Computed values

Compound	Symmetry	System	Theory	Remark	Formation energy [eV]
CuAl₂Se₄	P4̄2m	neutral vacant Se site, 28 atoms per supercell, pure elements as reference	MS-PBEl	doubtful: it includes the strain energy of another functional's geometry	1.5
GaAl₂N₂As	P1	neutral Al-on-As antisite defect (site 2 of 2), 24 atoms per supercell, pure elements as reference	DFT (PBEsol)	-	2.5
ZrTaW₁₄	Cmmm	neutral vacant W site (site 2 of 6), 32 atoms per supercell, pure elements as reference	BEEF-vdW	doubtful: it includes the strain energy of another functional's geometry	4.0
Si₁₁C₃	Cm	neutral H interstitial, 42-atom supercell, C-rich conditions	HSE06 hybrid DFT	doubtful: it includes the strain energy of another functional's geometry	0.3
IrRh₈	I4/mmm	neutral O interstitial, 27-atom supercell, Ir-rich conditions	SevenNet-l3i5 (machine-learned potential)	-	0.9
CoPtNi₃Al₃	Pm	neutral vacant Al site (site 2 of 3), 24 atoms per supercell, pure elements as reference	HSE06 hybrid DFT	doubtful: it includes the strain energy of another functional's geometry	3.5
La3Se2S	P-3m1	neutral Se interstitial, 24-atom cell, from the pure elements	r2SCAN meta-GGA	-	0.2
Hf₂TaS₅Te	P3m1	neutral vacant S site (site 4 of 5), 36 atoms per supercell, pure elements as reference	PET-OMat-S (machine-learned potential)	doubtful: it includes the strain energy of another functional's geometry	3.5
Ga₇PAs₆	Cm	neutral vacant Ga site (site 6 of 7), 42 atoms per supercell, pure elements as reference	DFT-LDA	doubtful: it includes the strain energy of another functional's geometry	3.3
V₄C₃	Cmmm	neutral vacant C site (site 2 of 2), 28-atom supercell, V-rich conditions	PET-OMAD-S (machine-learned potential)	-	-0.5
Hf₃NbAl₈	R3m	neutral Nb-on-Al antisite defect (site 2 of 4), 48 atoms per supercell, pure elements as reference	SG4	doubtful: it includes the strain energy of another functional's geometry	0.5
Hf₈CN₅	Cm	neutral vacant Hf site (site 6 of 8), 28 atoms per supercell, pure elements as reference	MS-B86bl	doubtful: it includes the strain energy of another functional's geometry	2.3
Ba₃Ru₄Ga₄	I4̄2m	neutral vacant Ru site, 33 atoms per supercell, pure elements as reference	r2SCAN meta-GGA	-	0.3
Cs2NaNbOF5	I4mm	neutral Na interstitial, 30-atom cell, from the pure elements	HSE06 hybrid DFT	doubtful: it includes the strain energy of another functional's geometry	1.6
MgRuNiGa	F-43m	neutral Ni-on-Mg antisite, 32-atom cell, from the pure elements	MACE-MPA-0 (machine-learned potential)	-	0.5
Zr₅Al₂Sb	Fmmm	neutral vacant Al site, 32 atoms per supercell, pure elements as reference	r2SCAN meta-GGA	-	2.6
LaVNiP₂	I4̄m2	neutral vacant La site, 25 atoms per supercell, pure elements as reference	DFT (PBEsol)	-	3.4
ZrNbTe₄	C2/m	neutral Zr-on-Nb antisite defect, 36 atoms per supercell, pure elements as reference	SG4	doubtful: it includes the strain energy of another functional's geometry	-1.5
Zr₄CuN₂	P2₁/m	neutral vacant Zr site (3-fold site), 28 atoms per supercell, pure elements as reference	HSE06 hybrid DFT	doubtful: it includes the strain energy of another functional's geometry	4.0
KMgAgSe2	Cmme	neutral Ag-on-Mg antisite, 30-atom cell, from the pure elements	r2SCAN meta-GGA	-	3.1
NbTi₂C₃	P3̄m1	neutral vacant C site (next to 3 Nb and 3 Ti), 24 atoms per supercell, pure elements as reference	DFT (PBEsol)	-	0.8
MoPt2	Cmcm	neutral Pt vacancy, 36-atom cell, Pt-rich	r2SCAN meta-GGA	-	2.2
ordered YNi₂Sn₀.₅Ge₁.₅	P4̄m2	neutral Ge interstitial, 30 atoms per supercell, pure elements as reference	DFT (PBEsol)	-	2.0
ordered ZnS₀.₆₂₅Te₀.₃₇₅	Cm	neutral vacant Te site (site 2 of 3), 32 atoms per supercell, pure elements as reference	PET-MAD-S 1.6 (machine-learned potential)	-	2.7
TiV₂MoN₄	P3m1	neutral vacant N site (next to 3 Mo and 3 V), 32 atoms per supercell, pure elements as reference	DFT (PBEsol)	-	2.9
RbVN₂	Fd3̄m	neutral vacant N site, 32 atoms per supercell, pure elements as reference	PET-OMat-S+D3(BJ) (machine-learned potential)	-	2.3
Cd₂HgSe₂Te	Cm	neutral Hg-on-Cd antisite defect (next to 2 Se and 2 Te), 36 atoms per supercell, pure elements as reference	DFT (PBEsol)	-	0.6
BaAgF₅	P1̄	neutral vacant F site (site 3 of 5), 28 atoms per supercell, pure elements as reference	HSE06 hybrid DFT	doubtful: it includes the strain energy of another functional's geometry	1.3
Pd₂Ge	I4/mmm	neutral Pd-on-Ge antisite defect, 24-atom supercell, Pd-rich conditions	r2SCAN meta-GGA	-	0.6
half-Heusler ZrIrAs	F-43m	neutral As vacancy, 48-atom cell, from the pure elements	r2SCAN meta-GGA	-	5.0
Cs₂RbK₂CuSb₂	R3̄m	neutral vacant Cu site, 32 atoms per supercell, pure elements as reference	PET-OMat-S (machine-learned potential)	-	0.4
orthorhombic SrGe₂	-	neutral vacant Ge site (site 2 of 3), 24-atom supercell, Ge-rich conditions	TM	doubtful: it includes the strain energy of another functional's geometry	1.5